DFT results

According to PBE, YAlO3 (R-3c) has a relative total energy (Imma phase taken as zero) of 3.01 meV atom⁻¹.
At the LDA level, MgSn2O4 (C2/m) shows a relative total energy (Imma phase taken as zero) of 36.22 meV atom⁻¹.
At the MACE-MPA-0 (machine-learned potential) level, orthorhombic cadmium orthostannate shows a relative total energy (Imma phase taken as zero) of -0.96 meV atom⁻¹.